Simulation summary

CaMg2N2(0001)/Cu2HgSiTe4(001) interface
functional: r2SCAN+rVV10 with HSE06 band edges
valence band offset of CaMg2N2 with respect to Cu2HgSiTe4: -0.37 eV
conduction band offset of CaMg2N2 with respect to Cu2HgSiTe4: 2.24 eV

ZrIr3/AlGaN2(000-1) metal-semiconductor junction
functional: r2SCAN meta-GGA
specific interfacial energy: 1.63 J m-2

2L-GaSiTe
functional: r2SCAN+rVV10
layer-breathing force constant per unit area (Kz): 37.4 GPa/nm
in-plane interlayer spring constant per unit area (k∥): 13.0 GPa/nm
interlayer gap d_gap (nucleus to nucleus): 3.545 Å

GaN–Ga0.625Al0.375N heterointerface, coherently strained to (0001)-oriented Ga0.625Al0.375N
functional: HSE06 + SOC
conduction band offset of Ga0.625Al0.375N with respect to GaN: 0.426 eV
calculated band gap Eg of GaN: 3.276 eV
calculated band gap Eg of Ga0.625Al0.375N: 4.030 eV

P4/nmm BaHI(001) on P42/mnm TiO2(100)
functional: r2SCAN+rVV10 with HSE06 band edges
valence band offset of BaHI with respect to TiO2: 2.17 eV
conduction band offset of BaHI with respect to TiO2: 2.28 eV

Ca2ZnN2(001)/ZnSe(100) interface
functional: r2SCAN+rVV10 with HSE06 band edges
valence band offset of Ca2ZnN2 with respect to ZnSe: 0.78 eV
conduction band offset of Ca2ZnN2 with respect to ZnSe: 0.03 eV

Ga on InAlP2(110)
functional: r2SCAN meta-GGA
specific interfacial energy: 0.46 J m-2

As2Te3(001)/cubic HfO2(111) interface
functional: r2SCAN+rVV10 with HSE06 band edges
valence band offset of As2Te3 with respect to HfO2: 3.07 eV
conduction band offset of As2Te3 with respect to HfO2: -1.69 eV

TiO2(100) [P42/mnm] on top of LaOS(201)
functional: r2SCAN+rVV10
ideal work of separation: 1.02 J m-2
shortest film–substrate distance: 1.78 Å
interface dipole potential: 1.72 eV

CuPd(110)/BeAl2O4(101) stack
functional: r2SCAN+rVV10
remark: this method failed a lab check: a work of adhesion's change between two substrates
ideal work of separation: 1.26 J m-2
work of adhesion (lesser of the work of separation and twice the metal surface energy): 1.26 J m-2
equilibrium contact angle: 111 deg

YB2 on diamond(001)
functional: r2SCAN with HSE06 band edges
remark: this method failed its lab check
Schottky barrier height for electrons: 3.78 eV
Schottky barrier height for holes: 1.51 eV

Mo(110) on top of Tc(10-10)
functional: r2SCAN+rVV10
ideal work of separation: 5.43 J m-2
shortest film–substrate distance: 2.40 Å
junction contact potential: 0.15 eV